DFT results

Cu3VSSe3 (R3m) was studied in MN12-L, where its computed direct gap E_g,dir equals 1.474 eV.
ordered Mo0.5W0.5Al2 (#65) was studied in DFT (r2SCAN), where its DOS within ~0.2 eV of E_F equals 0.802 states/eV per atom.